DFT results

3-atom Cu cluster on α-cristobalite SiO2(101) at 4.9 F nm⁻², lowest form found, unreacted with the surface by r2SCAN+rVV10 (remark: this method missed its lab check) -> energy gain per atom on clustering of isolated adatoms (positive if clustering is favourable) 1.36 eV, E_detach (one atom to an isolated adatom) 1.62 eV, ΔE per atom relative to bulk metal 2.55 eV, binding energy per atom relative to free atoms (positive = bound) 1.59 eV
Ir_6 cluster on monolayer WS2, lowest form found, unreacted with the surface by r2SCAN+rVV10 (remark: this method missed its lab check) -> energy gain per atom on clustering of isolated adatoms (positive if clustering is favourable) 1.94 eV, E_detach (one atom to an isolated adatom) 2.69 eV, ΔE per atom relative to bulk metal 2.84 eV, binding energy per atom relative to free atoms (positive = bound) 4.74 eV, energy to split into supported clusters of 3 and 3 atoms 4.62 eV
TiN(100)-supported Nb_4 cluster (bare support), lowest form found, unreacted with the surface by RPBE (remark: the same calculation in r2SCAN+rVV10 missed its lab check; a much lower form may have been missed) -> energy gain per atom on clustering of isolated adatoms (positive if clustering is favourable) 2.03 eV, E_detach (one atom to an isolated adatom) 3.59 eV, ΔE per atom relative to bulk metal 1.51 eV, binding energy per atom relative to free atoms (positive = bound) 4.87 eV, energy to split into supported clusters of 2 and 2 atoms 2.74 eV
a 6-atom Ag cluster on a free monolayer of MoS2, with one top S in 16 missing, lowest form found, unreacted with the surface by GGA-PBEsol (remark: the same calculation in r2SCAN+rVV10 missed its lab check; each separated part has a vacancy of its own) -> energy gain per atom on clustering of isolated adatoms (positive if clustering is favourable) -0.47 eV, E_detach (one atom to an isolated adatom) -0.35 eV, energy to split into supported clusters of 4 and 2 atoms 0.40 eV, energy to split into supported clusters of 3 and 3 atoms -0.20 eV
Al_2 cluster on hydroxylated α-Al2O3(0001) with 15.3 bridging OH groups per nm², lowest form found, unreacted with the surface by rev-vdW-DF2 (remark: the same calculation in r2SCAN+rVV10 missed its lab check) -> energy gain per atom on clustering of isolated adatoms (positive if clustering is favourable) 0.23 eV, E_detach (one atom to an isolated adatom) 0.47 eV, ΔE per atom relative to bulk metal 1.89 eV, binding energy per atom relative to free atoms (positive = bound) 1.46 eV
Pt(111)-supported Rh5 cluster, lowest form found, unreacted with the surface by r2SCAN+rVV10 (remark: this method missed its lab check; includes a change of the slab's own moment; the program warned about an electronic state) -> energy gain per atom on clustering of isolated adatoms (positive if clustering is favourable) 0.70 eV, E_detach (one atom to an isolated adatom) 1.02 eV, ΔE per atom relative to bulk metal 0.93 eV, binding energy per atom relative to free atoms (positive = bound) 4.86 eV, energy to split into supported clusters of 3 and 2 atoms 1.13 eV
a 2-atom Rh cluster on Si(100)-(2×1), with one Cl on each dimer atom, lowest form found, including any reaction with the surface by HSE06+D3(BJ)//r2SCAN+rVV10 (remark: the same calculation in r2SCAN+rVV10 missed its lab check; an atom lies within the surface; it reacts with the surface, and a lower structure may well be missing) -> energy gain per atom on clustering of isolated adatoms (positive if clustering is favourable) 0.30 eV, binding energy per atom relative to free atoms (positive = bound) 4.77 eV
6-atom rhodium cluster adsorbed on θ-TaN(0001) whose next N sites are all filled by NH, lowest form found, unreacted with the surface by RPBE (remark: the same calculation in r2SCAN+rVV10 missed its lab check; a lower flat form between the capping groups may have been missed; rests on an intact structure that is metastable against reacting with the surface; a cluster changed between flat and heaped in this method; an idealized termination; the flat form isn't level) -> energy gain per atom on clustering of isolated adatoms (positive if clustering is favourable) 2.00 eV, E_detach (one atom to an isolated adatom) 2.88 eV, ΔE per atom relative to bulk metal 2.07 eV, binding energy per atom relative to free atoms (positive = bound) 2.92 eV, energy to split into supported clusters of 4 and 2 atoms 3.86 eV, energy to split into supported clusters of 3 and 3 atoms 4.75 eV
Ti(0001)-supported Al6 cluster, lowest form found, unreacted with the surface by GGA-PBEsol (remark: the same calculation in r2SCAN+rVV10 missed its lab check; a larger cell may hold a lower, longer shape; rests on an intact structure that is metastable against reacting with the surface; the program warned about an electronic state; the slab's magnetism may be an artefact) -> energy gain per atom on clustering of isolated adatoms (positive if clustering is favourable) 0.31 eV, E_detach (one atom to an isolated adatom) 0.41 eV, ΔE per atom relative to bulk metal -0.42 eV, binding energy per atom relative to free atoms (positive = bound) 4.23 eV, energy to split into supported clusters of 4 and 2 atoms 0.63 eV, energy to split into supported clusters of 3 and 3 atoms 0.63 eV
GaN(10-10)-supported Au_5 cluster (bare support), lowest form found, unreacted with the surface by rev-vdW-DF2 (remark: the same calculation in r2SCAN+rVV10 missed its lab check; a larger cell may hold a lower, longer shape) -> energy gain per atom on clustering of isolated adatoms (positive if clustering is favourable) 0.76 eV, E_detach (one atom to an isolated adatom) 0.82 eV, ΔE per atom relative to bulk metal 0.61 eV, binding energy per atom relative to free atoms (positive = bound) 2.76 eV, energy to split into supported clusters of 3 and 2 atoms 0.72 eV
3-atom Ru cluster on bare bixbyite In2O3(111), lowest form found, including any reaction with the surface by r2SCAN+rVV10 (remark: this method missed its lab check; it reacts with the surface, and a lower structure may well be missing) -> energy gain per atom on clustering of isolated adatoms (positive if clustering is favourable) 0.92 eV, ΔE per atom relative to bulk metal 2.10 eV, binding energy per atom relative to free atoms (positive = bound) 4.57 eV
a 2-atom Ir cluster on Cu(100), lowest form found, unreacted with the surface by GGA-PBEsol (remark: the same calculation in r2SCAN+rVV10 missed its lab check) -> energy gain per atom on clustering of isolated adatoms (positive if clustering is favourable) 0.52 eV, E_detach (one atom to an isolated adatom) 1.05 eV, ΔE per atom relative to bulk metal 2.11 eV, binding energy per atom relative to free atoms (positive = bound) 6.27 eV
Cu_2 on clean Ge(100)-p(2×2) with buckled dimers, lowest form found, unreacted with the surface by HSE06+D3(BJ)//r2SCAN+rVV10 (remark: the same calculation in r2SCAN+rVV10 missed its lab check; an atom lies within the surface) -> energy gain per atom on clustering of isolated adatoms (positive if clustering is favourable) 0.42 eV, E_detach (one atom to an isolated adatom) 0.83 eV, binding energy per atom relative to free atoms (positive = bound) 2.98 eV
Cu_2 adsorbed on the (2×1) O/W(110) surface with 0.50 ML O in triply coordinated sites, lowest form found, unreacted with the surface by GGA-PBEsol (remark: the same calculation in r2SCAN+rVV10 missed its lab check) -> energy gain per atom on clustering of isolated adatoms (positive if clustering is favourable) 0.17 eV, E_detach (one atom to an isolated adatom) 0.35 eV, ΔE per atom relative to bulk metal 0.72 eV, binding energy per atom relative to free atoms (positive = bound) 3.36 eV
Mo_3 cluster on graphene, lowest form found, unreacted with the surface by r2SCAN+rVV10 (remark: this method missed its lab check; the program warned about an electronic state) -> energy gain per atom on clustering of isolated adatoms (positive if clustering is favourable) 1.74 eV, E_detach (one atom to an isolated adatom) 2.65 eV, ΔE per atom relative to bulk metal 3.96 eV, binding energy per atom relative to free atoms (positive = bound) 2.02 eV
Rh_2 cluster on the bare WC(0001) surface with W as the outermost layer, lowest form found, unreacted with the surface by r2SCAN+rVV10 (remark: this method missed its lab check) -> energy gain per atom on clustering of isolated adatoms (positive if clustering is favourable) 0.05 eV, E_detach (one atom to an isolated adatom) 0.10 eV, ΔE per atom relative to bulk metal -0.13 eV, binding energy per atom relative to free atoms (positive = bound) 5.92 eV
Ir_6 cluster on monolayer MoTe2, lowest form found, unreacted with the surface by HSE06+D3(BJ)//r2SCAN+rVV10 (remark: the same calculation in r2SCAN+rVV10 missed its lab check; rests on an intact structure that is metastable against reacting with the surface; the program warned about an electronic state) -> energy gain per atom on clustering of isolated adatoms (positive if clustering is favourable) 1.16 eV, binding energy per atom relative to free atoms (positive = bound) 4.58 eV, energy to split into supported clusters of 4 and 2 atoms 2.52 eV
a 4-atom Al cluster on Ru(0001), with a quarter layer of O in hcp hollows (2×2), lowest form found, unreacted with the surface by r2SCAN+rVV10 (remark: this method missed its lab check; a larger cell may hold a lower, longer shape; rests on an intact structure that is metastable against reacting with the surface; the slab's magnetism may be an artefact) -> energy gain per atom on clustering of isolated adatoms (positive if clustering is favourable) 0.15 eV, E_detach (one atom to an isolated adatom) 0.29 eV, ΔE per atom relative to bulk metal -0.51 eV, binding energy per atom relative to free atoms (positive = bound) 4.25 eV, energy to split into supported clusters of 2 and 2 atoms 0.62 eV
cluster of 2 Cu atoms on the clean β-Si3N4(0001) surface, lowest form found, unreacted with the surface by HSE06+D3(BJ)//r2SCAN+rVV10 (remark: the same calculation in r2SCAN+rVV10 missed its lab check; the surface is metastable, as it has a lower form) -> energy gain per atom on clustering of isolated adatoms (positive if clustering is favourable) 0.09 eV, E_detach (one atom to an isolated adatom) 0.17 eV, binding energy per atom relative to free atoms (positive = bound) 3.30 eV
4-atom molybdenum cluster supported on monolayer SnS2 in the 1T phase, lowest form found, unreacted with the surface by rev-vdW-DF2 (remark: the same calculation in r2SCAN+rVV10 missed its lab check; rests on an intact structure that is metastable against reacting with the surface; a cluster reacted with the surface in this method; the flat form isn't level) -> energy gain per atom on clustering of isolated adatoms (positive if clustering is favourable) 0.24 eV, E_detach (one atom to an isolated adatom) 1.84 eV, ΔE per atom relative to bulk metal 1.62 eV, binding energy per atom relative to free atoms (positive = bound) 5.14 eV
a 5-atom Co cluster on monolayer MoSe2, lowest form found, unreacted with the surface by r2SCAN+rVV10 (remark: this method missed its lab check; rests on an intact structure that is metastable against reacting with the surface) -> energy gain per atom on clustering of isolated adatoms (positive if clustering is favourable) 0.72 eV, E_detach (one atom to an isolated adatom) 1.03 eV, binding energy per atom relative to free atoms (positive = bound) 2.71 eV, energy to split into supported clusters of 3 and 2 atoms 1.63 eV
TaC(100)-supported Au_3 cluster (bare support), lowest form found, unreacted with the surface by RPBE (remark: the same calculation in r2SCAN+rVV10 missed its lab check) -> energy gain per atom on clustering of isolated adatoms (positive if clustering is favourable) 0.04 eV, E_detach (one atom to an isolated adatom) 0.03 eV, ΔE per atom relative to bulk metal 0.35 eV, binding energy per atom relative to free atoms (positive = bound) 2.11 eV